{"compound": "diamond (C)", "system": "substitutional scandium dopant, 1E20 defects/cc, defect charge -1, free-carrier scattering off", "method": "r2SCAN + T-matrix and Boltzmann transport", "remark": "this method missed its lab check on dopants that give free carriers; may not be converged in the phonon mesh", "reduction in lattice thermal conductivity at 300 K [%]": 80, "thermal resistivity increment ΔW (300 K) [m K/kW]": 1.7}
{"compound": "pair of neutral Br and Pb atoms in vacuum", "system": "lowest electronic state found, head-on collision, vs. center-of-mass energy", "method": "scalar-relativistic PBE0", "remark": "not checked against measurements; lacks spin-orbit coupling, which matters here", "r_min(E = 1 eV) [Å]": 1.982, "r_min(E = 3 eV) [Å]": 1.902, "r_min(E = 10 eV) [Å]": 1.732, "r_min(E = 30 eV) [Å]": 1.504, "r_min(E = 100 eV) [Å]": 1.215}
{"compound": "[Si(C7H4O3)(OH)3]- in aqueous media", "system": "trigonal bipyramidal, singlet, ligand bound by 1 carboxyl O and 1 phenolic O; ligand, in any protonation state: salicylate", "method": "B3LYP-D4/C-PCM with no outer waters", "highest harmonic frequency [1/cm]": 3827}
{"compound": "CuInP2S6-type monolayer of CuInP2Se6", "system": "in a form that is antipolar, with alternate rows of cells reversed, on the polar form's lattice", "method": "LDA", "remark": "not checked against measurements", "energy difference ΔE vs. the polar structure [meV per 10-atom cell]": 22.5}
{"compound": "amorphous indium gallium oxide with an atomic In:Ga ratio of 1:2", "system": "O atom (bonded to 1 In and 3 Ga; 2.34 Å from the defect) at an O vacancy holding one H (charge +1; as H on metal; the missing O was bonded to 1 In and 3 Ga; nearest metals Ga at 2.1 Å, Ga at 2.1 Å, In at 2.2 Å, Ga at 2.4 Å and Ga at 3.2 Å)", "method": "r2SCAN", "remark": "such values missed their lab check; a learned potential made the glass", "nuclear quadrupole coupling constant C_Q of ¹⁷O [MHz]": 3.06, "EFG tensor asymmetry": 0.20}
{"compound": "diamond cubic Si", "space_group": "Fd-3m", "system": "Au on Si's site next to interstitial H, charge -1, spin 1/2, about C1 symmetry, nucleus: Si with 4 Si at 2.36 to 2.37 Å, 3.81 Å from the atom with the most spin", "method": "DD-PBE0 on HSE06 geometries", "remark": "the isotropic part lacks core polarization", "²⁹Si Fermi contact term [MHz]": -25.2, "²⁹Si anisotropic HFCC A_aniso (A∥ = A_iso + 2A_aniso) [MHz]": -4.45}
{"compound": "(3-dimethylaminopropyl)dimethylindium adsorbed on α-cristobalite SiO2(101) with 4.9 single silanols per nm²", "system": "coverage 0.61 per nm², intact", "method": "HSE06-D3//r2SCAN+rVV10", "remark": "the same calculation in r2SCAN+rVV10 missed its lab check", "E_ads (negative for stable adsorption) [eV]": -0.88}
{"compound": "third intermediate in the aqueous cleavage of the Si-O bond of SiF3-OSi(CH3)3 (a cluster model of a silylated oxide or low-k film) by water", "system": "3 further explicit waters, in pure water, associative path; at this point: adduct", "method": "B3LYP-D4/C-PCM", "r(Si–O_leaving) [Å]": 1.829}
{"compound": "amorphous In-Ga-Zn oxide (In:Ga:Zn = 3:2:1)", "system": "O atom (bonded to 3 In at 2.00 to 2.16 Å) (the higher in coupling of 2 such), defect-free, quenched sample 1", "method": "LAK on r2SCAN geometries", "remark": "such values missed their lab check; a learned potential made the glass", "nuclear quadrupole coupling constant C_Q of ¹⁷O [MHz]": 4.85}
{"compound": "fragmentation of surface-bound Mo(NH3)(CO) into surface-bound Mo(CO) and NH3 on the (001) face of beta-Mo2N terminated by molybdenum and nitrogen", "method": "harmonic transition-state theory on r2SCAN+rVV10//rev-vdW-DF2", "remark": "the same calculation in rev-vdW-DF2 missed its lab check on barriers", "lg(k_fwd/s⁻¹) at 200 °C": 0.9, "lg(k_fwd/s⁻¹) at 300 °C": 3.0, "lg(k_fwd/s⁻¹) at 400 °C": 4.5}
{"compound": "the gas-phase reaction TeMe(SMe) → TeMe + SMe", "method": "a collision-limit estimate on CCSD(T)//PBE0-D3(BJ)", "remark": "not checked against measurements; spin-orbit coupling is treated only roughly", "log10 of the upper-bound first-order rate constant (s⁻¹) in the high-pressure limit at 200 °C": -5.4, "log10 of the upper-bound first-order rate constant (s⁻¹) in the high-pressure limit at 300 °C": -1.4, "log10 of the upper-bound first-order rate constant (s⁻¹) in the high-pressure limit at 400 °C": 1.3}
{"compound": "zinc-blende InAs", "space_group": "F-43m", "system": "Ti on In's site, charge +1, no free-carrier scattering, 1e20 defects/cm³", "method": "HSE06 (partly with r2SCAN force constants) + T-matrix and Boltzmann transport", "remark": "the same calculation in r2SCAN missed its lab check on dopants that give free carriers", "average inverse relaxation time for phonon-defect scattering at 0.5 THz (mass term only) [ns⁻¹]": 0.018, "average inverse relaxation time for phonon-defect scattering at 1 THz (mass term only) [ns⁻¹]": 0.40, "average inverse relaxation time for phonon-defect scattering at 1.5 THz (mass term only) [ns⁻¹]": 4.3, "average inverse relaxation time for phonon-defect scattering at 2 THz (mass term only) [ns⁻¹]": 27}
{"compound": "gaseous c-C2H4O", "system": "name: ethylene oxide", "method": "r2SCAN-D4//ωB97X-D3(BJ)", "remark": "this method's mean absolute error is over its lab check's limit", "vertical IE [eV]": 10.42}
{"compound": "the gas-phase ion-pair formation e⁻ + SiMe3(SH) → SiMe2(SH)⁺ + CH3⁻ + e⁻", "method": "CCSD(T)//ωB97X-D3(BJ)", "remark": "not checked against measurements", "0 K thermochemical limit for the reaction [eV]": 10.13}
{"compound": "single Co adatom on monolayer h-BN", "method": "r2SCAN+rVV10", "d_min(adatom–B) at the saddle point of the lowest-energy hopping path [Å]": 2.13, "elevation above the unadsorbed surface's outermost atom at the activated state of the easiest hop [Å]": 2.09, "net atomic charge from Bader analysis at the saddle of the easiest hop [e]": 0.10, "adatom spin moment magnitude (Hirshfeld) at the lowest-barrier hopping saddle point [μ_B]": 2.81}
{"compound": "amorphous InGaZnO4 with 6.9 OH/nm²", "system": "HfCl4 adsorbed on a full inhibitor layer of (dimethylamino)trimethylsilane (bound by SiMe3(NMe2) + H* → SiC3H9* + C2H7N; 3.4 per nm²), less one molecule per cell,, 1.16 nm² surface unit cell", "method": "r2SCAN+rVV10", "remark": "it binds more strongly between the inhibitors; one patch of a glass that a learned potential made; the slab has a lower form", "closest approach of the molecule's Hf to any inhibitor C atom [Å]": 3.72, "height of the precursor Hf atom above the topmost heavy atom of the undisturbed layer [Å]": 1.5, "net molecular charge in the adsorbed state (Bader partitioning) [e]": 0.00}